DFT results

r²SCAN gives FeNi3Ge4 (Pm) a shear elastic modulus of 64 GPa and a Young modulus of 165 GPa.